Er₇Ni₂Te₂ in Imm2, orthorhombic by r2SCAN -> ΔHf -0.8 eV atom⁻¹